Simulation summary

We ran ωB97X-D3(BJ) on gaseous Y(NH2)2⁻ (singlet, anion of: diamidoyttrium) and found that its distance between the central Y atom and a coordinating N atom is 2.166 Å and its angle between two Y–N bonds is 117 deg. When gaseous Y(guan)3 (guan: N,N'-diisopropyl-2-dimethylamidoguanidinato) is calculated with PBE0-D3(BJ), the d_Y-N (central atom-ligand bond) is 2.367 Å, the IAO charge on the central Y is 1.30 e and the Bader charge of the central Y atom is 2.21 e.